Calculated properties

Q: What does CCSD(T)//ωB97X-D3(BJ) give for the gas-phase ion-pair formation e⁻ + SiOBr2 → SiOBr⁺ + Br⁻ + e⁻ (remark: not checked against measurements)?
A: The thermochemical threshold energy at 0 K is 9.27 eV.

Task: estimate the CCSD(T)//ωB97X-D3(BJ) result for the gas-phase dissociative electron attachment e⁻ + SiMeBr3 → SiMeBr2⁻ + Br (remark: not checked against measurements).
Answer: thermochemical threshold energy at 0 K 1.50 eV